Calculated properties

amorphous InGaZnO4 of low density (5.24 g/cm³), Ga atom (bonded to 4 O; 3.08 Å from the defect) at interstitial H (charge -1; as H on metal; nearest metals Zn at 1.6 Å, In at 2.0 Å, Ga at 2.9 Å, Ga at 3.1 Å and In at 3.3 Å)
functional: r2SCAN meta-GGA
remark: not checked against measurements; a learned potential made the glass; usually not the lowest form at this charge; without the cell's charged background, about 0.2 eV higher per unit of positive charge; with the core hole its sign may differ
ΔEB(Ga 1s, initial state) with respect to the pristine-film Ga average: -0.35 eV
defect-induced initial-state shift in the Ga 1s binding energy of the same atom: -0.09 eV

copper (Cu) [Fm-3m], tensile loading in the [100] direction, uniaxial stress state
functional: r2SCAN meta-GGA
remark: past the first instability in r2SCAN
shortest interatomic distance d(Cu–Cu) at the highest stress for pairs that were neighbours before straining: 2.37 Å
largest separation of initially neighboring copper atoms at the highest stress reached: 2.97 Å

niobium metal (Nb) [Im-3m], O at an interstitial site, O₂ partial pressure of 1 bar, provided no compound precipitates
functional: RPBE on rescaled r2SCAN geometries
remark: the same calculation in r2SCAN missed its lab check on heats of solution; beyond the dilute limit, so only a formal value
log10 of the equilibrium concentration of dissolved O in atoms per host atom at 100 °C: 41.5
log10 of the equilibrium concentration of dissolved O in atoms per host atom at 400 °C: 21.2
log10 of the equilibrium concentration of dissolved O in atoms per host atom at 800 °C: 11.8

gas-phase reaction Co(EtCp)2 → Co(EtCp) + EtCp
functional: a collision-limit estimate on ωB97M-V//PBE0-D3(BJ)
remark: not checked against measurements; a ground state's spin is unsure
upper bound on log10(k∞/s⁻¹) at 200 °C: -17.5
upper bound on log10(k∞/s⁻¹) at 300 °C: -10.7
upper bound on log10(k∞/s⁻¹) at 400 °C: -6.0

α-quartz silicon dioxide [P3₂21], substitutional Mg on the Si site paired with substitutional N on the O site, charge +1, spin 1, about C1 symmetry, nucleus: O with 2 Si at 1.60 to 1.64 Å, 2.82 Å from the atom with the most spin
functional: PBEsol on HSE06 geometries
¹⁷O A_iso: -4.56 MHz
A_dip(¹⁷O) (A∥ = A_iso + 2A_dip): -0.90 MHz
¹⁷O NQCC: -5.86 MHz
net unpaired spin inside the atomic Voronoi polyhedron: 0.012 electrons

reaction Ru(C2H5)Cp(CO)2* → Ru(C2H5)Cp(CO)* + CO* on Ru(0001) precovered with 10.1 H per nm², A = 1.59 nm²
functional: rev-vdW-DF2
remark: this method missed its lab check on clean surfaces' barriers; the search may have missed a lower arrangement of the layer
activation barrier relative to the adsorbed reactant: 0.14 eV
ETS relative to the gas-phase reactant: -2.32 eV
ΔEa,app (covered − clean), with gas-phase reference states: 0.36 eV

Au2InGa2 [P63/mmc], (10-10) top surface, current in that plane and perpendicular to [-12-10], single crystal with fully diffuse surfaces
functional: r2SCAN + a Boltzmann size-effect model
remark: not checked against measurements; its bulk resistivity comes from a calculation that missed its lab check
295 K resistivity of a square nanowire, 5 nm × 5 nm cross-section: 77.2 uOhm cm
295 K resistivity of a square nanowire, 10 nm × 10 nm cross-section: 48.4 uOhm cm
295 K resistivity of a square nanowire, 20 nm × 20 nm cross-section: 33.9 uOhm cm

a shorted capacitor of polar (Pca21) Hf0.5Zr0.5O2 (111) between Ru(0001) electrodes, 6 cation planes thick, ordered alloy, hcp Ru strained to fit the film, abrupt single-domain model, polarization counted from cubic fluorite, with Al in place of all the outermost cations and 1/2 O removed for each outermost cation at its top interface, at the bottom electrode
functional: PBEsol with a finer k-mesh on r2SCAN+rVV10 geometries
remark: the same calculation in r2SCAN+rVV10 missed its lab check; includes any change in the interface's bonding
electron barrier change ΔΦn upon polarization switching (away from the electrode minus toward it): -0.16 eV

LuAg₂ [I4/mmm], crystal structure from r2SCAN
functional: r2SCAN meta-GGA
ballistic conductance per unit area across the (001) plane: 0.437 ×10¹⁵ S/m²
ballistic conductance per unit area across the (100) plane: 0.449 ×10¹⁵ S/m²
ballistic conductance per unit area across the (110) plane: 0.488 ×10¹⁵ S/m²
ballistic conductance per unit area across the (101) plane: 0.462 ×10¹⁵ S/m²
ballistic conductance per unit area across the (111) plane: 0.480 ×10¹⁵ S/m²

tungsten (W) [Im-3m], one-dimensional strain normal to (100), laterally clamped
functional: r2SCAN meta-GGA
remark: past the first instability in r2SCAN
separation of the neighboring tungsten atoms pulled apart most under tensile loading to 36% strain: 4.307 Å

I4/mmm Pt2Si(112) with one adsorbed C atom per cell, 137 Å² surface supercell
functional: LAK + Boltzmann transport
remark: the same calculation in r2SCAN missed its lab check on pure metals
diffusivity of surface scattering, 1 - p (0 if perfectly specular): 0.846
dρ/d(1/t) per surface in the thick-film limit, averaged over transport directions: 25.35 μΩ cm nm
(ρ − ρ_bulk)·d per surface of a thick film, current parallel to [11-1]: 20.99 μΩ cm nm
(ρ − ρ_bulk)·d per surface of a thick film, current parallel to [1-10]: 29.70 μΩ cm nm
defect cross-section for diffuse scattering: 6.2 Å²
Δ(ρt)/nd with nd in nm⁻² (clean surface as reference): 1.86 μΩ cm nm

clean (110) surface of molybdenum, inhibitor layer of phenylphosphonic acid (bound by PhPO3H2 → PC6H6O3* + ½ H2), supercell area of 1.54 nm²
functional: RPBE//r2SCAN+rVV10
remark: r2SCAN+rVV10 missed its lab check on layers' densities and losses
reaction energy per molecule for raising the grafting density from 0 to 0.7 nm⁻²: -2.52 eV
reaction energy per molecule for raising the grafting density from 0.7 to 1.3 nm⁻²: -2.26 eV
reaction energy per molecule for raising the grafting density from 1.3 to 2 nm⁻²: -2.45 eV
reaction energy per molecule for raising the grafting density from 2 to 2.6 nm⁻²: 1.08 eV

amorphous In-Ga-O with In:Ga = 1:1, Ga atom (bonded to 5 O at 1.88 to 2.03 Å), pristine structure from quench run 1
functional: HSE06 on r2SCAN geometries
remark: such values missed their lab check; a learned potential made the glass
⁷¹Ga quadrupolar coupling constant C_Q: -9.9 MHz

gas-phase dissociative ionization e⁻ + AsHEt → AsEt⁺ + H + 2 e⁻
functional: CCSD(T)//ωB97X-D3(BJ)
remark: not checked against measurements
thermodynamic threshold energy at 0 K: 11.37 eV

gas-phase formation of Al(CH₃)₂Cl and SiH₃Cl from AlH(CH₃)₂ and SiH₂Cl₂ via ligand exchange
functional: r2SCAN-D4//ωB97X-D3(BJ)
remark: not checked against measurements
heat of reaction ΔH at 298 K: -80.4 kJ mol⁻¹

fluorinated (-111) surface of monoclinic ZrO₂ with 18.0 F atoms per nm², reaction Zr(NH3)* + NH3(g) → Zr(NH3)2* at a top Zr atom (originally bonded to already come out onto the surface, 6.4 Å from its site, and has 6 F), restructured surface, 1.33 nm² supercell
functional: RPBE//r2SCAN+rVV10
remark: not checked against measurements; includes a rearrangement of the surface; the surface has many rebuilt forms, and lower ones may exist; the surface is metastable, as it has a lower form
reaction energy for uptake of the ligand: -1.51 eV

intermediate in the gas-phase ligand metathesis SiF₄ + AlH(CH₃)₂ → SiHF₃ + Al(CH₃)₂F, on the singlet surface, new bonds made with the old ones still present
functional: PBE0-D3(BJ)//ωB97X-D3(BJ)
remark: not checked against measurements
enthalpy relative to the separated reactants at 298 K: -26.9 kJ mol⁻¹

rearranged form of fluorinated monoclinic ZrO2(-111), with F, after replacing 2.3 O per nm² by 2 F each, reaction O(surface) + F2(g) → 2 F(surface) + 1/2 O2(g), 1.33 nm² cell
functional: RPBE//r2SCAN+rVV10
remark: not checked against measurements; a rebuilt layer, which a real surface needn't reach
mean reaction energy between zero coverage and this coverage: -4.14 eV

β-Si3N4(0001) with 6.0 NH2 and 6.0 NH per nm², band of the C-H stretch of CH3 bonded to N (the 2nd highest in wavenumber of 3 such; one mode per cell) at the reacting site after the step N-H* + HfCp(NMe2)3 → N-Hf(C5H5)(NMe2)2* + HNMe2, 1.5 nm² cell
functional: GGA-PBEsol
remark: the product may have lower forms
average length of the bonds undergoing the stretching vibration: 1.103 Å

near-interface N-Ga3 dangling bond for Al₂SiO₅ on GaN(0001), 1.1 Å into the GaN from interface 2, the N face, (000-1), of GaN against Al2SiO5, total charge +1, reaction: among the atoms of N-H + H on an anion, a step that breaks N-H, Al-O, O-H, O-Al, Al-O and Al-O and forms N-H, Al-O, O-Al, Al-O, O-Al and O-H
functional: r2SCAN meta-GGA
remark: one path at one site in one model; a more direct path may be much lower; an end point may not be fully relaxed; more than one step, with one saddle converged; the path dips below its start; not checked against measurements
barrier for the forward reaction: 0.49 eV

In-Ga-Zn oxide (amorphous, 1:2:1 metal atomic ratio), O atom (neighbours Ga at 1.85 Å (which has 4 O), Ga at 1.86 Å (5 O), In at 2.23 Å (6 O)), pristine structure from quench run 1
functional: HSE06 ΔSCF on r2SCAN geometries
remark: not checked against measurements; a learned potential made the glass
ΔBE(O 1s) relative to the O mean in the defect-free film: -0.21 eV

molybdenum disilicide (MoSi₂) [I4/mmm], substitutional F on the Si site
functional: GGA-PBEsol
remark: not checked against measurements
E_f − E_f,min for F sites, Mo-rich limit bounded by zero native defect formation energy: 0.00 eV
E_f − E_f,min for F sites, Si-rich limit bounded by zero native defect formation energy: 3.62 eV
defect formation energy relative to the lowest-energy F site, with chemical potentials halfway between their extremes: 0.00 eV

aqueous cleavage of the Si-N bond of SiF3-N(SiH3)2 (a cluster model of silicon nitride) by water (helped by NH4⁺), 3 added explicit waters, c(etchant) = 1 mol/L, along the associative path
functional: ωB97M-V/SMD//B3LYP-D4
remark: this method missed its lab check; in ωB97M-V/SMD it lies below a neighboring minimum, so is no barrier from that side
Gibbs free energy change from the isolated reactants to the second transition state (hydrogen transfer) at 25 °C: 14.4 kJ mol⁻¹

4H-SiC(0001) with a single fluorine atom chemisorbed on each first-layer Si atom, etch step (*C)3SiF + H(g) → Si-H-C, with the radical bridging the two atoms whose bond has parted (H• breaking the Si-C back bond, from the C side), in-plane cell area of 0.98 nm²
functional: r2SCAN+rVV10
remark: on the hexagonally stacked one of this polytype's two terraces
zero-point term in the energy of reaction, referenced to the separated reactants: 0.19 eV

gas-phase reaction SiCl3(dmp) → SiCl3 + dmp, dmp: 3-dimethylaminopropyl
functional: a collision-limit estimate on r2SCAN-D4//PBE0-D3(BJ)
remark: not checked against measurements
upper bound on log10(k∞/s⁻¹) at 200 °C: -17.5
upper bound on log10(k∞/s⁻¹) at 300 °C: -10.7
upper bound on log10(k∞/s⁻¹) at 400 °C: -6.0

Ni2Si [Pnma], randomly placed Si vacancies, 12.0 per 100 lattice sites, or 36% of the Si sites
functional: r2SCAN on PBEsol geometries
remark: the lattice partly rebuilt itself on relaxing; not fully relaxed
approximate relative contribution of silicon to the PDOS at EF: 3 %
approximate relative contribution of nickel to the PDOS at EF: 97 %

CdI2-type hafnium disulphide, C at an interstitial site
functional: HSE06 hybrid DFT
remark: a lower state may be missing; a further charge may be stable; this method missed its lab check
most positive stable charge state: 4 e
lowest stable charge state: -2 e

Ga/Nb co-doped tetragonal ZrO₂ (P42/nmc) with 3.12% Ga and 3.12% Nb on the cation sites, zero pressure, one Zr₃₀GaNbO₆₄ SQS
functional: DFT-LDA
remark: the same calculation in r2SCAN+rVV10 missed its lab check
energy relative to the polar orthorhombic Pca2_1 phase: -4.4 meV per formula unit

aqueous conversion of [Zr(O2)(H2O)6]²⁺ (distorted dodecahedral, singlet, ligand bound by 2 O) to [Zr(HO2)(OH)(H2O)5]²⁺ (dodecahedral, singlet, ligand bound by 1 O and 1 OH, protonated at coordinated O), balanced by liquid water; ligand, in any protonation state: peroxide
functional: PBE0-D3(BJ)/SMD//B3LYP-D4 with no outer waters
remark: not checked against measurements
ΔG° at 25 °C: 9.0 kJ mol⁻¹

dissociation of aqueous [Cu(CH₂N₅)(H₂O)] into H⁺ and [Cu(CH₂N₅)(OH)]⁻, ligand, in any protonation state: 5-aminotetrazolate
functional: ωB97M-V/SMD//B3LYP-D4 with 12 explicit outer waters plus a DLPNO-CCSD(T) correction found without them
remark: the same calculation in ωB97M-V/SMD missed its lab check; the method's mean absolute error on like measurements is 1.9 log units
−log Ka at 25 °C: 7.2

CCHCO(ads) → CHC(ads) + CO(ads) on Ir(211)
functional: harmonic transition-state theory on r2SCAN+rVV10//rev-vdW-DF2
remark: the same calculation in rev-vdW-DF2 missed its lab check on barriers
log10 of the rate constant of the forward reaction in s⁻¹ at 200 °C: 9.7
log10 of the rate constant of the forward reaction in s⁻¹ at 300 °C: 10.4
log10 of the rate constant of the forward reaction in s⁻¹ at 400 °C: 10.8
log10 kb (s⁻¹ per site, unit coverages) at 300 °C: -3.7

gas-phase reaction AlH2(NEt2) → AlH2 + NEt2
functional: a collision-limit estimate on ωB97M(2)//PBE0-D3(BJ)
remark: not checked against measurements
upper bound on log10(k∞/s⁻¹) at 200 °C: -25.0
upper bound on log10(k∞/s⁻¹) at 300 °C: -17.4
upper bound on log10(k∞/s⁻¹) at 400 °C: -12.0